Simulation summary

| crystal | space group | system | method | isotropic surface stress f (tensile positive) [N/m] |
|---|---|---|---|---|
| Cu2AuGa intermetallic | Pmmn, #59 | (001)-oriented surface, outermost layer Au, subsurface Ga | DFT-r2SCAN | 1.4 |
| La3AsO3(10-2) slab | C2/m, #12 | outermost layer LaO3, subsurface La | DFT-r2SCAN | 1.6 |
| calcium molybdenum oxide Ca3MoO6 | R-3, #148 | (01-12)-oriented surface, outermost layer CaO2, subsurface Ca | DFT-r2SCAN | -0.5 |
| Y6NiIn2 intermetallic | P-62m, #189 | (10-10)-oriented surface, outermost layer Y, subsurface In | DFT-r2SCAN | 0.3 |
| Ta4C3N(110) slab | Pm-3m, #221 | outermost layer a half-occupied layer of Ta2C2, subsurface Ta2CN | DFT-r2SCAN | 3.3 |
| CoIr intermetallic | I41/amd, #141 | (112)-oriented surface, outermost layer CoIr, subsurface CoIr | DFT-r2SCAN | 2.5 |
| Ag7ZnF12 | R-3 | (11-20) surface, ending in F over Ag | DFT-r2SCAN | 0.0 |
| Nb2O2F3(100) slab | C2/c, #15 | outermost layer a half-occupied layer of F, subsurface F and Nb | DFT-r2SCAN | 0.2 |
| tungsten nickel boride W3NiB3 | Cmcm, #63 | (130)-oriented surface, outermost layer 2 B, subsurface W2B | DFT-r2SCAN | 5.3 |
| VSb2O5(010) slab | Pnma, #62 | outermost layer O, subsurface Sb | r²SCAN+U | -0.5 |
| C11b moly disilicide(101) slab | - | outermost layer Si, subsurface Mo | DFT-r2SCAN | 0.4 |
| Tb2Cu2In intermetallic | P4/mbm, #127 | (110)-oriented surface, outermost layer a half-occupied layer of In, subsurface Tb | DFT-r2SCAN | 0.6 |
| NbSiP(101) slab | P4/nmm, #129 | outermost layer P, subsurface Si | DFT-r2SCAN | 1.6 |
| scandium monotelluride(10-11) slab | P63/mmc, #194 | outermost layer a half-occupied layer of Te, subsurface Te and Sc | DFT-r2SCAN | 1.1 |
| V3C2 | R-3c | (10-10) surface, ending in half a plane of V3C2 over V3C2 | DFT-r2SCAN | 1.2 |
| calcium selenite(001) slab | P21/c, #14 | outermost layer O, subsurface Ca | DFT-r2SCAN | 0.0 |
| CoPO3F·3H2O(11-1) slab | P-1, #2 | outermost layer 2 H, subsurface a half-occupied layer of O, a half-occupied layer of O and PO2FH2 | r²SCAN+U+rVV10 | 0.4 |
| MoBiO4F(20-1) slab | C2/m, #12 | outermost layer O, subsurface Bi | DFT-r2SCAN | 0.2 |
| strontium nickel silicide SrNiSi3 | I4mm, #107 | (100)-oriented surface, outermost layer SrNiSi3, subsurface SrNiSi3 | DFT-r2SCAN | 1.4 |
| SmIrSb | Pnma | (101) surface, ending in Sm over SmIr | DFT-r2SCAN | 0.2 |
| TlAgS | Pnma | (100) surface, ending in half a plane of Tl over S | DFT-r2SCAN | 0.2 |
| TiW7 intermetallic | P4/mmm, #123 | (101)-oriented surface, outermost layer a half-occupied layer of TiW, subsurface 2 W | DFT-r2SCAN | 2.4 |
| rhombohedral Sb | R-3m | (0001) surface, ending in Sb over Sb | r²SCAN+rVV10 | 1.2 |
| niobium cobalt silicide Nb2CoSi2 | Immm, #71 | (001)-oriented surface, outermost layer Nb, subsurface CoSi2 | DFT-r2SCAN | -0.7 |